Calculated properties

LaNiSiH [P4/nmm] by r2SCAN → H-s PDOS at EF 0.006 per eV per atom of any kind